| compound | space group | system | functional | remark | result | observed |
|---|---|---|---|---|---|---|
| InAt | Fm-3m, no. 225 | - | HLE17 | - | orientationally averaged effective hole mass (harmonic average) 0.316 mₑ | - |
| C16H4Br4N4 | P-1, no. 2 | +3.6% biaxial strain parallel to (100) | rVV10 | doubtful | orientationally averaged effective hole mass (harmonic average) 1.743 mₑ | - |
| RbCl2 | I4/mmm, no. 139 | -1.5% biaxial strain parallel to (110) | r²SCAN+D3(BJ) | - | orientationally averaged effective hole mass (harmonic average) 1.085 mₑ; ΔE vs. the undeformed cell 1.534 meV atom⁻¹; mean biaxial stress (tension positive) -0.512 GPa | - |
| C6H6S6 | P21/c, no. 14 | at 3 GPa | r²SCAN+D3(BJ) | doubtful | orientationally averaged effective hole mass (harmonic average) 3.660 mₑ | - |
| PbGe2Br6 | C2/m | - | r²SCAN+rVV10 | doubtful | orientationally averaged effective hole mass (harmonic average) 1.073 mₑ | - |
| tetragonal LaVO4 | I41/amd | - | TPSS | doubtful | orientationally averaged effective hole mass (harmonic average) 1.561 mₑ | - |
| GeHf4C4Sn | I-4 | - | DFT-PBEsol | - | orientationally averaged effective hole mass (harmonic average) 1.094 mₑ | - |
| GeSc2Te4 | I-4m2, no. 119 | - | r²SCAN+rVV10 | doubtful | orientationally averaged effective hole mass (harmonic average) 0.409 mₑ | - |
| Cd2Zn3Se3Te2 | R3m, no. 160 | - | DFT (r2SCAN) | - | orientationally averaged effective hole mass (harmonic average) 0.282 mₑ | - |
| SiP2O6F2 | P-3, no. 147 | -1.5% biaxial strain parallel to (0001) | r²SCAN+D3(BJ) | doubtful | orientationally averaged effective hole mass (harmonic average) 2.788 mₑ | - |
| R-phase BFO | - | strained +5.4% in shear between [1-100] and [11-20] | DFT (r2SCAN) | doubtful | orientationally averaged effective hole mass (harmonic average) 3.158 mₑ | - |
| In3Ga4PAs6 | R3m | - | DFT (r2SCAN) | doubtful: the gap is so narrow that the bands may be inverted | orientationally averaged effective hole mass (harmonic average) 0.065 mₑ | - |
| indium(III) phosphate | P6222, no. 180 | - | WC | doubtful | orientationally averaged effective hole mass (harmonic average) 3.917 mₑ | - |
| chalcopyrite copper gallium disulfide | - | ε_[110] = -1%, uniaxial | DFT-PBEsol | - | orientationally averaged effective hole mass (harmonic average) 0.326 mₑ; ΔE vs. the undeformed cell 0.619 meV atom⁻¹; tension-positive uniaxial stress -1.015 GPa | unstrained CuGaS2 (chalcopyrite, I-42d): hole mass = 0.69 m_e |
| monoclinic ScOF | P21/c | - | DFT (LDA) | doubtful | orientationally averaged effective hole mass (harmonic average) 1.666 mₑ | - |
| In2HfBr5I | I4mm | - | r²SCAN+rVV10 | - | orientationally averaged effective hole mass (harmonic average) 0.718 mₑ; median energy of optical transitions 5.607 eV | - |